Calculated properties

MgTi2O4 spinel in Fd-3m, no. 227, -1.2% [111] uniaxial strain by BEEF-vdW → density of states within about 0.4 eV of the Fermi level 0.622 states/eV per atom
Co7Ni5 in Pmm2, no. 25, +1% [001] uniaxial strain by HISS → density of states within about 0.4 eV of the Fermi level 0.246 states/eV per atom, spin polarisation near the Fermi level -12.36 %, largest spin moment on one atom 2.316 μB
Zr2Sn2FeCo in P4212, no. 90 by PBEsol+SOC → density of states within about 0.4 eV of the Fermi level 0.708 states/eV per atom, largest spin moment on one atom 1.231 μB, largest orbital moment on one atom, in size 0.062 μB
Tl2BiO5 in C2/c by PBEsol → density of states within about 0.4 eV of the Fermi level 0.208 states/eV per atom
HfZr2Pt4Ge4 in Immm, at 6 GPa by PBEsol (remark: doubtful: the average over energy may be far from the value at the Fermi level itself, and can even change the other way) → density of states within about 0.4 eV of the Fermi level 0.340 states/eV per atom
Cr4MoN3 in P63/mmc by AM05+SOC → density of states within about 0.4 eV of the Fermi level 0.917 states/eV per atom, largest spin moment on one atom 2.258 μB, largest orbital moment on one atom, in size 0.021 μB
BaSrAu2Sn in Cm, no. 8 by N12 → density of states within about 0.4 eV of the Fermi level 0.400 states/eV per atom
Ta2TiSi3C6 in P3m1 by HSE06 → density of states within about 0.4 eV of the Fermi level 0.257 states/eV per atom
Ca2LaYMg4Si4 in C2/m, no. 12 by WC → density of states within about 0.4 eV of the Fermi level 0.360 states/eV per atom
CoFe3N4 in Fmm2, no. 42 by PBEsol → density of states within about 0.4 eV of the Fermi level 0.617 states/eV per atom, energy relative to the Pc order 2.373 meV/atom
HfW3Se5Te3 in P3m1, no. 156 by PBEsol → density of states within about 0.4 eV of the Fermi level 0.513 states/eV per atom
ordered TiNiGe0.25Si0.75 in Pm, no. 6, +0.5% [100] uniaxial strain by PBEsol → density of states within about 0.4 eV of the Fermi level 0.535 states/eV per atom, energy relative to the unstrained cell 0.206 meV/atom, uniaxial stress, positive in tension 1.124 GPa
AuIn2 in Pnma, no. 62, +0.8% (100) biaxial strain by r2SCAN → density of states within about 0.4 eV of the Fermi level 0.383 states/eV per atom, energy relative to the unstrained cell 0.962 meV/atom, mean in-plane stress, positive in tension 0.738 GPa
TaWSSe3 in P-3m1, at 2 GPa by r2SCAN+D3(BJ)-ATM+SOC → density of states within about 0.4 eV of the Fermi level 0.307 states/eV per atom
CSe2 in P-3m1 by rVV10 → density of states within about 0.4 eV of the Fermi level 0.623 states/eV per atom, energy relative to the P42/mnm structure 710.7 meV/atom
Cu3Co4Ni5 in Pmm2, no. 25 by LAK → density of states within about 0.4 eV of the Fermi level 0.796 states/eV per atom, spin polarisation near the Fermi level -67.70 %, largest spin moment on one atom 2.075 μB
PtRh5Al6 in Cmmm, no. 65 by PBEsol → density of states within about 0.4 eV of the Fermi level 0.329 states/eV per atom
Sc5Ge3 in P63/mcm, no. 193 by LDA (remark: doubtful: the average over energy may be far from the value at the Fermi level itself, and can even change the other way) → density of states within about 0.4 eV of the Fermi level 0.714 states/eV per atom
Al4Zr2C5 in R-3m, no. 166, +1.5% (10-10) biaxial strain, out-of-plane dimension fixed by PBEsol → density of states within about 0.4 eV of the Fermi level 0.174 states/eV per atom, energy relative to the unstrained cell 7.340 meV/atom, mean in-plane stress, positive in tension 6.498 GPa
La4BiS7 in P-4m2, no. 115, pressure: 4 GPa by OFR2 → density of states within about 0.4 eV of the Fermi level 0.213 states/eV per atom
Ti9Al3C2N in P-3m1, no. 164, -3.6% (10-10) biaxial strain, out-of-plane dimension fixed by r2SCAN → density of states within about 0.4 eV of the Fermi level 0.661 states/eV per atom, energy relative to the unstrained cell 49.12 meV/atom, mean in-plane stress, positive in tension -16.48 GPa
Pb3Nb2TiO9 in P-3m1, no. 164 by r2SCAN → density of states within about 0.4 eV of the Fermi level 0.307 states/eV per atom
Ir3CuAl4 in P4/mmm, no. 123 by TASK → density of states within about 0.4 eV of the Fermi level 0.175 states/eV per atom
PuCo2Si2 in Fmmm, no. 69, +1.5% [100] uniaxial strain by PBEsol → density of states within about 0.4 eV of the Fermi level 1.760 states/eV per atom, largest spin moment on one atom 4.637 μB, energy relative to the unstrained cell 2.628 meV/atom, uniaxial stress, positive in tension 3.893 GPa